* reaction Rh(EtCp)(chd)* → Rh(chd)* + (EtCp)* on Rh(100), chd: 1,3-cyclohexadiene: harmonic transition-state theory on RPBE//rev-vdW-DF2 (remark: the path may rise further; only an estimate, as no saddle converged; the reactant is unbound in this method, so this means little) log10(k_f/s⁻¹) at 200 °C 9.8, log10(k_f/s⁻¹) at 300 °C 10.3, log10(k_f/s⁻¹) at 400 °C 10.6
* reaction MoH2Cp2* → MoH2(cyclo[CCHCHCHCH])(Cp)* + H* on Mo(321) precovered with 10.8 H per nm², supercell area of 1.67 nm²: harmonic transition-state theory on RPBE//rev-vdW-DF2 (remark: an adsorbate's ring lies on the surface, and has nearly left its metal; may be too fast, as any rise to the separated fragments isn't counted) log10(k_f/s⁻¹) at 200 °C 8.7, log10(k_f/s⁻¹) at 300 °C 9.4, log10(k_f/s⁻¹) at 400 °C 9.8
* the reaction Ru(PhEt)(chd)* → Ru(chd)* + PhEt* on Ru(10-15) precovered with 1.2 PhEt per nm², 1.69 nm² cell, PhEt: ethylbenzene, chd: 1,3-cyclohexadiene: harmonic transition-state theory on RPBE//rev-vdW-DF2 (remark: an adsorbate's ring lies on the surface, and has nearly left its metal; the saddle has no imaginary mode on a rigid slab; may be too fast, as any rise to the separated fragments isn't counted) log10(k_f/s⁻¹) at 200 °C 11.7, log10(k_f/s⁻¹) at 300 °C 11.9, log10(k_f/s⁻¹) at 400 °C 12.1
* reaction Ir(CH2CH)(C2H4)(acac)* → Ir(CH2CH)(acac)* + C2H4* on Ir(100), acac: acetylacetonate: harmonic transition-state theory on RPBE//rev-vdW-DF2 (remark: DFT didn't follow the whole path) log10(k_f/s⁻¹) at 200 °C 6.1, log10(k_f/s⁻¹) at 300 °C 7.3, log10(k_f/s⁻¹) at 400 °C 8.1, log10 of the backward rate constant in site⁻¹ s⁻¹ at 300 °C and unit coverages 6.5